amorphous SiOCN (hydrogen content 11 at.%, cell composition Si40O40N18C10H14), one Ne atom, most stable site in a single supercell, center 2.65 Å from the nearest unperturbed host atom, shortest guest–host distance d(Ne–H) = 2.65 Å, static by r²SCAN+rVV10 (remark: the glass is a bond-switching model) → largest harmonic wavenumber of the guest species with the host immobilized 50 1/cm, harmonic wavenumber ν̃ of the 2nd highest guest mode in a rigid glass matrix 40 1/cm